Computed values

We ran ωB97M-V//r²SCAN+rVV10 on the reaction O-H* + RuCpEt(CO)2 → O-RuEt(CO)2* + CpH (RuCpEt(CO)2 = dicarbonyl(cyclopentadienyl)(ethyl)ruthenium) on SiOCH model surface of methylated a-SiO$_2$ (2.8 Si-CH$_3$/nm², 1.4 OH/nm²) (1.45 nm² cell) (remark: not checked against measurements; one patch of a glass that a learned potential made; the slab may have a lower form) and found that its reaction energy before product desorption, relative to the separated reactants is 0.31 eV, its overall reaction energy, separated reactants to separated products is 1.43 eV and its ΔE$_{des}$ (gaseous product) is 1.12 eV. When the etch step (*Si)3SiH + H2O2(g) → (*Si)3Si(OH) + H2O(g) (H2O2 replacing H) on Si(111) with one H bonded to every outermost Si atom (1.15 nm² cell) is calculated with ωB97M-V//r²SCAN+rVV10 (remark: not checked against measurements), the overall reaction energy, separated reactants to separated products is -4.27 eV. When the decomposition step of surface-bound cyclic C(CHCH)CHCHCHCHCH to cyclic C(CHCH)CCHCHCHCH plus adsorbed H on Ru(10$\bar{1}$5) is calculated with rev-vdW-DF2 (remark: not checked against measurements), the reaction energy relative to isolated adsorbed species, without coadsorbate interactions is -0.10 eV. When the reaction star-C4* → CCC* + C* on Si-terminated PtSi(011) (axes b < a < c) (star-C4: three bare carbon atoms around a fourth) is calculated with rev-vdW-DF2 (remark: not checked against measurements; the surface itself rearranges), the reaction energy relative to isolated adsorbed species, without coadsorbate interactions is -0.64 eV. We ran rev-vdW-DF2//r²SCAN+rVV10 on the reaction RuO4 → RuO3* + O* on bare (111) face of iridium (1.02 nm² cell) (remark: not checked against measurements) and found that its reaction energy before product desorption, relative to the separated reactants is -2.78 eV. We ran optB88-vdW//rev-vdW-DF2 on the reaction MoCp(CO)* → Mo(CO)* + (Cp)* on Mo(321) (remark: this method puts whole depositions too far uphill) and found that its reaction energy relative to isolated adsorbed species, without coadsorbate interactions is 0.15 eV. When the dissociation of adsorbed COOH into adsorbed CO and OH on the Si-terminated C54 TiSi$_2$(111) surface is calculated with RPBE//rev-vdW-DF2 (remark: not checked against measurements), the reaction energy relative to isolated adsorbed species, without coadsorbate interactions is -1.19 eV. When the reaction H2* → 2 H* on Cu(111) is calculated with r²SCAN+rVV10//rev-vdW-DF2 (remark: not checked against measurements), the reaction energy relative to isolated adsorbed species, without coadsorbate interactions is -0.67 eV.